We ran r2SCAN on HSE06 geometries on P on Si's site next to P on Si's site in β-Si3N4 (P63/m) (charge -1, spin 1/2, about C1 symmetry, nucleus: N with 3 Si at 1.72 to 1.74 Å, 3.04 Å from the atom with the most spin) (remark: this charge is never the stable one; in a test radical the isotropic part was over 25% off the all-electron value) and found that its ¹⁴N Fermi contact hyperfine constant is 5.75 MHz and its ¹⁴N dipolar HFCC A_dip (A∥ = A_iso + 2A_dip) is 1.90 MHz. We ran DD-PBE0 on HSE06 geometries on a nearest-neighbor O_N–V_Ga pair in wurtzite GaN (P63mc, No. 186) (charge +1, spin 3/2, about Cs symmetry, nucleus: N with 3 Ga at 1.93 to 1.94 Å, with the most spin, mean of 3 alike) (remark: a state with opposed spins is lower; the ground state is unsure) and found that its ¹⁴N Fermi contact hyperfine constant is 10.3 MHz, its ¹⁴N dipolar HFCC A_dip (A∥ = A_iso + 2A_dip) is 12.9 MHz, its ¹⁴N NQCC is 4.37 MHz and its integrated spin magnetization in the atom's Voronoi volume is 0.861 electrons. We ran r2SCAN on HSE06 geometries on an Al_i center in wurtzite AlN (charge +2, spin 1/2, about C3v symmetry, nucleus: N with 4 Al at 1.88 to 1.90 Å, 2.71 Å from the atom with the most spin, mean of 3 alike) (remark: this charge is never the stable one; in a test radical the isotropic part was over 25% off the all-electron value) and found that its ¹⁴N Fermi contact hyperfine constant is 34.9 MHz and its ¹⁴N dipolar HFCC A_dip (A∥ = A_iso + 2A_dip) is 3.83 MHz.